Calculated properties

[r2SCAN+rVV10] shorted metal-ferroelectric-metal structure of Pca2_1 Hf0.5Zr0.5O2(001) with N-terminated TiN(111) as top and bottom electrodes, 8 cation planes thick, ordered alloy, rock-salt TiN strained to fit the film, abrupt single-domain model, polarization counted from cubic fluorite, with 1/2 O added and 1/2 H added for each outermost cation at its top interface, polarized away from the top interface, at the interface that the polarization points away from (remark: not checked against measurements; an electrode reconstructed; the film reconstructed here): distance between the film's outermost cation plane and the first electrode plane = 3.57 Å, buckling of the interfacial electrode plane = 0.44 Å, total Bader charge in the interface-side half of the electrode slab = 5.21 e/nm², average net charge on the film's outermost hydrogen atoms from Bader analysis = 0.48 e, average net charge on the film's outermost oxygen atoms from Bader analysis = -1.30 e, height of the film's outermost H atom relative to its last cation plane = 2.73 Å
[r2SCAN+rVV10] ferroelectric o-phase (Pca21) Hf0.5Zr0.5O2 (111) layer between two grounded Ru (0001) contacts, 6 cation planes thick, ordered alloy, hcp Ru strained to fit the film, abrupt single-domain model, polarization counted from cubic fluorite, with Sr in place of all the outermost cations and 1 O removed for each outermost cation at its top interface, polarized away from the top interface, polarity named as it started, at the interface that the polarization points toward (remark: not checked against measurements; the film didn't stay uniform, so its phase and any polarization are only the starting ones): distance between the film's outermost cation plane and the first electrode plane = 2.84 Å, buckling of the interfacial electrode plane = 0.16 Å, total Bader charge in the interface-side half of the electrode slab = -0.53 e/nm², average net charge on the film's outermost oxygen atoms from Bader analysis = -1.27 e, height of the film's outermost O atom relative to its last cation plane = 0.82 Å